At the r2SCAN+rVV10 level, AlN (wurtzite), Ca content 16.7% and Ti content 16.7% of cation sites ((0001)-oriented film at -1% biaxial strain, single Al32Ca8Ti8N48 special quasirandom structure) (remark: this method missed its lab check) shows an electromechanical coupling factor kt² of 5.6 %.

At the r2SCAN+rVV10 level, the reaction Si-N + H2 → Si-H + H-N of one molecule with one Si-N bond in amorphous Si2N2O (at one 1.73 Å bond picked as typical, with the attacked Si bonded to 1 O and 3 N, and the leaving N to 3 Si at angles of 86° and 119° to the bond, in the product) (remark: a learned potential made the glass; the attacked bond doesn't fully break) shows a Bader charge on the attacked Si atom of 3.05 e, a Bader charge on the leaving N atom of -2.03 e, a Bader charge q of the attacking H from the incoming molecule of -0.70 e and an AIM charge on the hydrogen atom being transferred of 0.45 e.

At the RPBE on r2SCAN+rVV10 geometries level, single Au atom on freestanding pristine hexagonal bilayer SiO2 (remark: not checked against measurements) shows a trans-sheet penetration energy barrier measured from the deepest adsorption or binding site of 0.63 eV.

According to binary-encounter-Bethe (BEB) theory on Hartree-Fock orbitals with an ωB97M-V threshold, gaseous SnF2 (name: tin difluoride) (remark: not checked against measurements) has an electron-impact TICS at 12 eV of 0.0758 Å², an electron-impact TICS at 15 eV of 0.402 Å², an electron-impact TICS at 20 eV of 1.30 Å², an electron-impact TICS at 30 eV of 2.96 Å², an electron-impact TICS at 50 eV of 4.49 Å² and an electron-impact TICS at 70 eV of 5.02 Å².

According to GGA-PBEsol, perovskite-phase BaTiO3 with Hf occupying 3 of the Ti sites in 8 formula units (unstressed Cm phase, single quasi-random configuration, pseudocubic frame with a ≤ b ≤ c) (remark: the same calculation in PBEsol on the r2SCAN+rVV10 structure missed its lab check) has an aa component of the electronic dielectric tensor of 5.45, a high-frequency dielectric constant along b of 5.31 and a high-frequency dielectric constant along c of 5.31.

At the ωB97M-V//ωB97X-D3(BJ) level, the gas-phase reaction WF6 + Si(OH)(NH2)3 → W(OSi(NH2)3)F5 + HF (second reactant: a molecular model of a silanol on nitride; surface modeled: silicon nitride) shows a ratio of the Eckart tunneling-corrected to the uncorrected rate constant for the highest TS at 100 °C of 1.1, a ratio of the Eckart tunneling-corrected to the uncorrected rate constant for the highest TS at 200 °C of 1.1, a ratio of the Eckart tunneling-corrected to the uncorrected rate constant for the highest TS at 300 °C of 1 and a ratio of the Eckart tunneling-corrected to the uncorrected rate constant for the highest TS at 400 °C of 1.

At the scalar-relativistic r2SCAN level, the chlorine–silver neutral-atom pair in isolation (lowest state found, E(AB) − E(A) − E(B)) (remark: not checked against measurements) shows an interatomic potential energy U(r) at r = 0.25 Å of 8486.8 eV, an interatomic potential energy U(r) at r = 0.3 Å of 5653.4 eV, an interatomic potential energy U(r) at r = 0.35 Å of 3900.7 eV, an interatomic potential energy U(r) at r = 0.4 Å of 2721.6 eV, an interatomic potential energy U(r) at r = 0.45 Å of 1956.2 eV and an interatomic potential energy U(r) at r = 0.5 Å of 1444.5 eV.

At the RPBE level, grain-boundary diffusion of Al along the Σ11 (113)[1-10] symmetric tilt boundary of fcc Cu (remark: the same calculation in r2SCAN missed its lab check) shows an E_segr vs the solute in its ground-state site in bulk Cu (<0 = bound) of -0.06 eV.